First-principles data

At the r2SCAN with HSE06 band edges level, the Sc(i) defect in Sc2O2S (P6_3/mmc) (in the growth limit that most favours this defect) (remark: further charges may be stable) shows a formation energy with Fermi level at valence band top (charge +3) of -1.37 eV and a formation energy with Fermi level at valence band top (charge +2) of 0.64 eV.

According to HSE06 with spin–orbit coupling, conduction-band electrons in GaGeSe (R-3m) has a highest power factor over relaxation time (300 K) of 8.8 ×10¹⁰ W/(m K² s).

At the r2SCAN meta-GGA level, ZrRhPdAu (Pmmm) shows a field gradient's asymmetry (Zr) of 0.15.

According to r2SCAN meta-GGA, PdPt2Zn8 (Immm) has a field gradient Vzz (Pt) of 8.47 ×10²¹ V/m² and a field gradient's asymmetry (Pt) of 0.19.

According to r2SCAN with spin–orbit coupling, orthorhombic CuS (Cmcm) (remark: The undoped crystal's own electrons and holes change the coefficient by 10 μV/K or more up to 10²¹ per cm³ at 300 K, up to 10²¹ at 600 K and up to 10²¹ at 900 K, and the second set's often at heavier doping and lower temperature too. Those values hang on the overlap, and on giving electrons and holes the same relaxation time. r2SCAN can close a real gap. HSE06 gives these bands no gap) has a undoped Seebeck coefficient with scattering by density of states (600 K) of 3 μV/K.

At the r2SCAN+rVV10 level, AuRhTe2 (R-3m) shows a field gradient Vzz (Au) of -42.5 ×10²¹ V/m², a field gradient's asymmetry (Au) of 0.00, a quadrupole coupling size (Au) of 562 MHz and a highest NQR line (Au) of 281 MHz.

According to r2SCAN with spin–orbit coupling, TiGeTe6 (C2/m) (remark: The undoped crystal's own electrons and holes change the coefficient by 10 μV/K or more up to 10¹⁹ per cm³ at 600 K and up to 10²⁰ at 900 K, and the second set's often at heavier doping and lower temperature too. Those values, of which some even have their sign reversed, hang on the gap, and on giving electrons and holes the same relaxation time. r2SCAN usually makes a gap too narrow. HSE06 gives these bands a gap of 0.48 eV) has a undoped Seebeck coefficient (best conducting, 600 K) of 26 μV/K.

At the r2SCAN with HSE06 band edges level, the La(Ti) defect in orthorhombic La2TiO5 (in the growth limit that most favours this defect) shows a formation energy with Fermi level in mid gap of 0.91 eV.

According to r2SCAN meta-GGA, MgZr3PdPt2In2 (Amm2) has a field gradient Vzz (Pt) of 32.0 ×10²¹ V/m² and a field gradient's asymmetry (Pt) of 0.40.

Experiment gives Fe2P (P-62m) a magnetic anisotropy constant of 2.3 MJ/m³ (hexagonal, 4.2 K). According to r2SCAN with spin–orbit coupling, Fe2P (P-62m) has a magnetic anisotropy constant of 1.26 MJ/m³, a magnetic anisotropy energy of 0.13 meV per magnetic atom, a magnetic anisotropy field of 2.8 T, a magnetic hardness parameter of 1.13 and a bound on the energy product of 247 kJ/m³.

At the r2SCAN meta-GGA level, V5Cr4Au (P4/mmm) shows a field gradient Vzz (Au) of -14.5 ×10²¹ V/m², a field gradient's asymmetry (Au) of 0.00, a quadrupole coupling size (Au) of 191 MHz and a highest NQR line (Au) of 95.7 MHz.

At the r2SCAN+rVV10 level, defect chalcopyrite HgIn2Te4 shows a field gradient Vzz (Hg) of -1.52 ×10²¹ V/m², a field gradient's asymmetry (Hg) of 0.00, a quadrupole coupling size (Hg) of 14.2 MHz and a highest NQR line (Hg) of 7.11 MHz.

At the r2SCAN+rVV10 level, K2HgSnTe4 (I-42m) shows a field gradient Vzz (Hg) of -4.94 ×10²¹ V/m² and a field gradient's asymmetry (Hg) of 0.00.

According to PBEsol on HSE06 bands, conduction-band electrons in ordered Mg0.5Zn0.5O (Pmc2_1) has a drift mobility at 300 K (a) of 200 cm²/(V s), a drift mobility at 300 K (b) of 200 cm²/(V s) and a drift mobility at 300 K (c) of 140 cm²/(V s).

At the r2SCAN meta-GGA level, the 197Au Mössbauer spectrum of MgAuZn (Cmcm) shows a quadrupole splitting (Au) of 0.78 mm/s, a field gradient Vzz (Au) of 6.48 ×10²¹ V/m² and a field gradient's asymmetry (Au) of 0.92.

At the r2SCAN meta-GGA level, Ca2AuSn3 (Fmmm) shows a field gradient Vzz (Au) of 21.2 ×10²¹ V/m², a field gradient's asymmetry (Au) of 0.06, a quadrupole coupling size (Au) of 280 MHz and a highest NQR line (Au) of 140 MHz.